Crystal, System, Method, Remark, Result
"otherwise H-covered Si(001)-2×1, with its top layer of Ge", "band of the wag of H bonded to B and Ge (mixed with the rock of BH2 bonded to two Ge; twist of BH2 bonded to two Ge; one mode per cell) at the reacting site after the step B2H6(g) → BH3* + BH3(g) (at the two atoms of one dimer (bare Ge and bare Ge)), 2.4 nm² cell", r2SCAN+rVV10, the product may have lower forms, "harmonic normal-mode frequency 424 1/cm; harmonic freq. (deuterated, H → D) 313 1/cm"
α-cristobalite SiO2(101) slab bearing 4.9 single silanols (≡Si-OH) per square nanometer of surface, "band of the rock of SiH2 bonded to two O (mixed with the bend of OH bonded to Si; one mode per cell) at the reacting site after the step O-SiH3* + H2O → O-SiH2(OH)* + H2 (earlier: SiH3(NiPr2) binds at O-H and loses NiPr2 as HNiPr2), in-plane cell area of 1.6 nm²", rev-vdW-DF2, such values missed their lab check in r2SCAN+rVV10; the product may have lower forms, harmonic normal-mode frequency 637 1/cm